Computed values

compound & symmetry & method & result \\
\hline
intermetallic SrScPt2Ga & I-4m2 & r2SCAN & DOS at EF 0.56 per eV per atom \\
Ta8NbW2 & C2/m & r2SCAN & elastic modulus c46 -0.7 GPa \\
indium selenide (In5Se6) & C2/m & r²SCAN+rVV10 & nearest-neighbour In–Se distance 2.78 angstrom \\
cesium barium lead bromide (Cs3BaPb2Br9) & P-3m1 & r²SCAN shifted to the HSE06 gap with spin–orbit coupling & calculated absorption edge offset above Eg 0.05 eV; direct absorption onset at α = 10 μm⁻¹ 3.21 eV; α at 589 nm (direct transitions only) 0.00 per μm; η_max of an ideal 0.5 μm thick solar cell (direct transitions only) 7.5 % \\